Computed values

When Pt substituting for Ag (next to 5 Ag, 4 Sc and 1 Ti) in ScTiAg4 in P4/mmm (1 in 16) is calculated with HISS, the near-Fermi-level density of states (DOS, window half-width ≈ 0.4 eV) is 0.294 states/eV per atom, the near-EF spin polarization is -4.32 %, the total spin magnetic moment of the cell is 3.754 μB and the maximum local spin moment is 1.052 μB.

When Hf₃In₄ in P4/mbm, tetragonal is calculated with LDA, the near-Fermi-level density of states (DOS, window half-width ≈ 0.4 eV) is 0.692 states/eV per atom.

When Co substituting for vanadium (site 1 of 3) in TiV₃O₆ in R3m, rhombohedral (1/9 substitution) is calculated with r2SCAN (remark: doubtful: the cells may be in different spin or electronic states, so their differences needn't come from the stated change), the near-Fermi-level density of states (DOS, window half-width ≈ 0.4 eV) is 0.273 states/eV per atom.

When Ti₃VC₃N in Cm, monoclinic is calculated with r2SCAN, the near-Fermi-level density of states (DOS, window half-width ≈ 0.4 eV) is 0.327 states/eV per atom.

When W substituting for Pt in VPt3 in Pm-3m (1 in 24) is calculated with SOGGA, the near-Fermi-level density of states (DOS, window half-width ≈ 0.4 eV) is 1.072 states/eV per atom, the near-EF spin polarization is 54.23 % and the maximum local spin moment is 1.450 μB.

When Sn substituting for Ge (7-fold site) in ZrNi₂Ge₃ in I4/mmm, tetragonal (1/12 substitution) is calculated with LDA, the near-Fermi-level density of states (DOS, window half-width ≈ 0.4 eV) is 0.412 states/eV per atom.

When a neutral Ti vacancy defect (site 2 of 3) in Ti₅TaC₅ in P-1, triclinic (cell size N_atoms = 33) is calculated with HSE06 (remark: doubtful: the average over energy may be far from the value at the Fermi level itself, and can even change the other way), the near-Fermi-level density of states (DOS, window half-width ≈ 0.4 eV) is 0.262 states/eV per atom.

We ran r²SCAN+D3(BJ)-ATM on Ca substituting for Ba (site 1 of 2) in Ba3Hf2InO9 in P-3m1 (1 in 6) and found that its near-Fermi-level density of states (DOS, window half-width ≈ 0.4 eV) is 0.765 states/eV per atom.

When Li substituting for Zn in CaZnSi in P63/mmc (1 in 8) is calculated with LDA, the near-Fermi-level density of states (DOS, window half-width ≈ 0.4 eV) is 0.263 states/eV per atom.

We ran r²SCAN+SOC on a neutral Ti-on-Ta antisite (site 1 of 2) in Ti₃Ta₂Ru₄Co in P4mm, tetragonal (cell size N_atoms = 40) and found that its near-Fermi-level density of states (DOS, window half-width ≈ 0.4 eV) is 0.823 states/eV per atom.

When Sn substituting for As (next to 3 Hf and 3 Ta) in HfTa₃C₂As₂ in P3m1, trigonal (1/8 substitution) is calculated with TM (remark: doubtful: the cell isn't fully relaxed), the near-Fermi-level density of states (DOS, window half-width ≈ 0.4 eV) is 0.265 states/eV per atom.

When Zn substituting for Pt (4-fold site) in Pt2Si in P31m (1 in 18) is calculated with r2SCAN, the near-Fermi-level density of states (DOS, window half-width ≈ 0.4 eV) is 0.138 states/eV per atom.

We ran r2SCAN on Sc substituting for Nb in Nb₃Te₄ in P6₃/m, hexagonal (doped with 16.7% scandium) and found that its near-Fermi-level density of states (DOS, window half-width ≈ 0.4 eV) is 0.438 states/eV per atom.

We ran r2SCAN on Li substituting for Mo in TaMoN in P4/nmm (12.5% Li) and found that its near-Fermi-level density of states (DOS, window half-width ≈ 0.4 eV) is 0.332 states/eV per atom.

When HfNbWC₃ in P3m1, trigonal is calculated with r²SCAN+D3(BJ)-ATM, the near-Fermi-level density of states (DOS, window half-width ≈ 0.4 eV) is 0.330 states/eV per atom.

When BaIn6Al2 in P4/mmm is calculated with r2SCAN, the near-Fermi-level density of states (DOS, window half-width ≈ 0.4 eV) is 0.498 states/eV per atom and the frequency of the highest optical mode at Γ in the computed cell is 292.4 cm-1.